crystal; space group; case; functional; remark; result
Fe4Pd5; I4/mmm; -; EAM (force field); -; "shear modulus (Hill average) 56.21 GPa; Young's modulus (Hill average) 152.8 GPa; elastic constant C11 276.9 GPa; elastic constant C12 101.2 GPa; elastic constant C13 158.9 GPa; elastic constant C33 229.9 GPa"
hexagonal Ni₃In; -; Ag_{Ni} center, doped with 16.7% silver; PBEsol+DMFT; -; "largest lasting moment of a d shell in the paramagnet 0.190 μB; largest instantaneous moment of a d shell 1.013 μB"
Cr₅Mn; Cmmm, #65; -; revTPSS; doubtful: it includes the strain energy of another functional's geometry; formation energy 0.04 eV/atom
Ca₂ScSbO₆(010) surface; P2₁/c, #14; thickness t = 8.5 Å; r2SCAN; -; surface energy 1.52 J/m2
Cd₂Si; Fm-3m, #225; -; r2SCAN; -; "lattice constant a 6.421 Å; density 6.345 g/cm³; mean distance to the nearest neighbour 2.780 Å; mean distance from Cd to its 4 nearest neighbours 2.780 Å"
Na2LiScCl6; R3; Cd substituting for Na (site 2 of 2), 1 in 6; HSE06; doubtful: it includes the strain energy of another functional's geometry; substitution energy 3.31 eV
Sc₄IrBi₂; I4/mcm, #140; -; HSE06; -; density of states within about 0.4 eV of the Fermi level 0.532 states/eV per atom
MgVO₃; Cmcm, #63; Zn_{V} center, doped with 8.33% zinc; PBEsol+DMFT; -; "largest lasting moment of a d shell in the paramagnet 1.016 μB; largest instantaneous moment of a d shell 1.608 μB"
InGa₃N₄; P-4m2, #115; neutral Ga_{In} center, supercell size: 32 atoms, reference: pure elements; HSE06; doubtful: it includes the strain energy of another functional's geometry; formation energy -1.32 eV
YHf5N6; C2/m; (010) surface, 4.8 Å film; r2SCAN; -; density of states within about 0.2 eV of the Fermi level 0.621 states/eV per atom
As2Se3; P-3m1; sheet, 1 layer; HSE06+D3; -; ionization potential 5.59 eV
Cu2ZnBr4; P-42m; -; GFN1-xTB (tight binding); -; bulk modulus 23 GPa
Y2ScZn; P4mm; -; r2SCAN; -; "lattice constant a 3.467 Å; lattice constant c 8.649 Å"
CoAl₅; P-3m1, #164; -; MACE-MPA-0 (machine-learned potential); -; lowest optical phonon at the zone centre (negative if imaginary) 66.47 cm⁻¹
Pt₂NiPdS₈; P-1, #2; -; r2SCAN+rVV10; -; volume 17.7 Å³/atom
caesium hexachloroplumbate(IV); P-3m1, #164; (10-10) slab, thickness t = 18.9 Å; N12; -; electron affinity 4.74 eV
MgAl₂Se₄; I-4, #82; As_{Se} center, substitution level 1/20; r2SCAN; -; substitution energy 2.18 eV
Ti₃Ag₃S₈; R-3m, #166; neutral Tiᵢ center, supercell size: 28 atoms, reference: pure elements; GAM; doubtful: it includes the strain energy of another functional's geometry; formation energy -1.79 eV
TaMnPt₂(100) surface; I4/mmm, #139; thickness t = 3.9 Å; LDA; -; calculated band gap 0.00 eV
Mg5Pt4Zn4; P-1; neutral Pt vacancy, 26-atom cell; HSE06; -; density of states within about 0.4 eV of the Fermi level 0.234 states/eV per atom
beta-YPS; C2/m, #12; Ag_{Si} center, substitution level 1/6; r2SCAN; -; "net spin moment of the cell 1 μB; largest spin moment on one atom 0.324 μB"
V₄Ni₃; P6/mmm, #191; -; HISS+SOC; -; volume 11.6 Å³/atom
ZrTaNi₄; F-43m, #216; -; BEEF-vdW; -; volume 13.7 Å³/atom
Co₄SnSb₁₂; Im-3, #204; -; HSE06; -; density of states within about 0.4 eV of the Fermi level 0.242 states/eV per atom